Calculated properties

Task: estimate the BEEF-vdW result for RePtS2Se2 [Cm] (remark: doubtful: it includes the strain energy of another functional's geometry).
Answer: formation enthalpy -0.12 eV/atom

Q: What does PBEsol give for Ta4Ru [I4/m]?
A: The elastic modulus C33 is 342.9 GPa, the elastic modulus C44 is 88.95 GPa, the Poisson's ratio (Hill) is 0.342, the longitudinal sound velocity vl (polycrystalline) is 4.595 km/s, the transverse elastic wave velocity in the polycrystal is 2.252 km/s and the Debye temperature from elastic constants is 294.6 K.

Task: estimate the PBEsol result for Zn2Hg2STe3 [P3m1].
Answer: VRH shear modulus G 17.15 GPa, VRH Young's modulus 46.06 GPa, elastic modulus C11 71.58 GPa, elastic modulus C12 38.51 GPa, elastic modulus C13 31.59 GPa and elastic modulus C33 94.49 GPa

Q: What does r2SCAN-L give for HfFeAuSi2 [I-4m2]?
A: The formation enthalpy is -0.17 eV/atom.

Task: estimate the SevenNet-l3i5+D3(BJ) (machine-learned potential) result for Rb2MgCdF6 [Fm-3m] (+2% biaxial strain parallel to (001), zero out-of-plane strain).
Answer: E_strained − E_unstrained 5.714 meV/atom and ⟨σ∥⟩ (tension positive) 2.776 GPa

Task: estimate the B1WC result for Ba3SrGe2O6 [P-3m1] (under biaxial strain of +1% in the (10-10) plane).
Answer: calculated minimum vertical band gap 3.140 eV

Q: What does r2SCAN give for LaBiS [P4/nmm] (-0.8% biaxial strain in the (001) plane) (remark: doubtful: the k-mesh, or the interpolation on it, may be too coarse)?
A: The electronic DOS in a window of about ±0.2 eV centered on the Fermi energy is 0.073 states/eV per atom.

In experiments on unstrained NbSe2 (2H, P63/mmc), the band gap is 0 eV (a metal, no gap).
Task: estimate the HSE06+D3(BJ) result for 2H-NbSe2 [P63/mmc] (+3% uniaxial strain along [1-100]).
Answer: calculated band gap Eg 0.00 eV

Task: estimate the MACE-MPA-0 (machine-learned potential) result for Hf3FeCo2 [P-3m1].
Answer: cell volume per atom 15.6 Å³/atom

Task: estimate the r2SCAN result for MoB [I41/amd] (-3% uniaxial strain along [001]).
Answer: electronic DOS in a window of about ±0.2 eV centered on the Fermi energy 0.312 states/eV per atom, E_strained − E_unstrained 14.95 meV/atom and σ_uniaxial (tensile > 0) -15.66 GPa

Q: What does v2-sregTM give for Ag5Li3 [P4/mmm] (under biaxial strain of +0.5% in the (110) plane)?
A: The calculated band gap Eg is 0.00 eV.

Q: What does rVV10 give for Pt2PdSe6 [P-31m] (under +2.25% shear between [11-20] and [1-100])?
A: The calculated band gap Eg is 0.00 eV.

Q: What does PBEsol give for RbAlS2 [Immm]?
A: The cell volume per atom is 28.1 Å³/atom.

Task: estimate the GFN1-xTB (tight binding) result for PbGeSi4N8 [Pm].
Answer: average electron effective mass 1.52 m0

Q: What does PBEsol give for Co2NiCu [P4mm]?
A: The calculated band gap Eg is 0.00 eV.

Q: What does SevenNet-0 (machine-learned potential) give for KAgF2 [Pmma]?
A: The minimum optical phonon frequency ω_min at the Γ point (imaginary modes negative) is -134.2 cm⁻¹.